First-principles data

The (11-20) face of wurtzite gallium antimonide (8.6 Å film) was studied in PET-OMat-S+D3(BJ) (machine-learned potential), where its E_surf equals 0.62 J/m².
The (001) face of KFeCl3 (Pnma, orthorhombic) (14.2 Å film) was studied in DFT-LDA, where its calculated bandgap energy equals 0.00 eV.
Ga2AlN2P (Cm, monoclinic) was studied in MACE-MPA-0 (machine-learned potential), where its heat of formation equals -0.47 eV atom⁻¹.
A (100) film of ZrO2 (about 9 Å thick, with Hf for the outermost Zr) was studied in GGA-PBE, where its valence band maximum below the vacuum level equals 5.24 eV.
Within GGA-PBEsol, a neutral Zr vacancy (site 2 of 2) in HfZr2TiN4 (R3m) (32-atom cell, from the pure elements) is found to have an E_form of 3.12 eV.
Within GGA-PBEsol, neutral V(Ni) in CuNi2O4 (Fd-3m, cubic) (28-atom cell) is found to have a mean outward relaxation of the nearest neighbours around the defect of 0.142 Å and a largest host-atom relaxation distance of 0.208 Å.
Within HSE06@PBE, a two-dimensional (2D) nanosheet of Janus SnSSe (5 layers) is found to have a calculated lowest direct band-gap energy E_dir of 1.297 eV.
The (10-10) face of aluminum nitride (AlN) (13.6 Å film) was studied in PBE+rVV10L, where its CBM depth below vacuum equals 3.10 eV. Experimentally, AlN (P63mc) has an electron affinity of 1.9 eV.
The (100) face of titania(B) (C2/m, monoclinic) (11.7 Å film) was studied in BLYP, where its calculated bandgap energy equals 2.80 eV. In the lab, TiO2 (TiO2 (B), C2/m) shows a band gap of 3.0 eV (n-type).
Neutral V(Ga) (4-fold site) in Mg2Ga3AlO8 (Cm, monoclinic) (28-atom cell, from the pure elements) was studied in PBE+D3 (remark: doubtful: it includes the strain energy of another functional's geometry), where its E_form equals 8.93 eV.
Neutral V(Y) in yttrium orthoaluminate (YAlO3) (R32, rhombohedral) (40-atom cell) was studied in PBE0, where its calculated largest gap near EF equals 3.710 eV, its calculated HOMO-LUMO energy gap ΔEHL equals 2.586 eV, its net spin magnetization integrated over the cell equals 3 Bohr magnetons and its largest single-site spin moment (m_max) equals 0.496 Bohr magnetons.
The (101) surface of Bi2O2Se (I4/mmm) (11.1 Å film) was studied in HSE06@PBE, where its calculated lowest direct band-gap energy E_dir equals 2.250 eV.
Within MACE-MPA-0 (machine-learned potential), Fe2VN3 (P3m1, trigonal) is found to have an elastic modulus C44 of 29.52 GPa.
Within DFT-LDA, a slab cut parallel to the (100) plane of vanadium dioxide (VO2) (about 9 Å thick, with S for the outermost O) is found to have a calculated bandgap energy of 0.00 eV.
Within GGA-PBEsol, gamma-CuTi-type ZrAg is found to have an average DOS within approximately ±0.2 eV of the Fermi level of 0.556 states/eV per atom and a Fermi-surface average of vF of 5.026 10⁵ m/s.
Within HSE06@PBE, Zn4S2SeTe (Cm, monoclinic) is found to have a calculated bandgap energy of 1.79 eV.
Within GGA-PBEsol, hexagonal lanthanum(III) chloride is found to have an atomic volume of 25.7 Å³ per atom.
Within GGA-PBEsol, Ba(Sr) in MgCu2-type SrAl2 (Fd-3m, cubic) (6.25% Ba) is found to have a lattice parameter a of 8.215 Å, an average nearest-neighbor distance at the 16-coordinate dopant site of 3.463 Å and a relative variation of the volume per atom of 0.443 %.
Within r²SCAN+rVV10, beta1-NiZn is found to have an average DOS within approximately ±0.2 eV of the Fermi level of 0.284 states/eV per atom and a Fermi-surface average of vF of 7.407 10⁵ m/s.
Within GGA-PBEsol, neutral B(i) in InC (Fm-3m, cubic) (32-atom cell) is found to have an average DOS within approximately ±0.4 eV of the Fermi level of 0.477 states/eV per atom.
The (001) surface of HfTa2C3 (I4/mmm) (13.5 Å film) was studied in vdW-DF-cx (remark: doubtful: it includes the strain energy of another functional's geometry), where its E_surf equals 2.11 J/m².
Within DFT-LDA, Ti substituting for Ca in CaGe2 (P-3m1) (1 in 9) (remark: doubtful) is found to have an energy of substitution of 1.68 eV.
Within SevenNet-0 (machine-learned potential), Li4Ag4S3O (Imm2, orthorhombic) is found to have a ΘD (elastic) of 180.9 K.
Within rev-vdW-DF2, I substituting for Se (site 2 of 3) in In3GaSe3S (P3m1) (1 in 12) (remark: doubtful: the moment doesn't fit the electron count, so bands are partly filled on this k-mesh) is found to have a net spin magnetization integrated over the cell of 0.556 Bohr magnetons and a largest single-site spin moment (m_max) of 0.043 Bohr magnetons.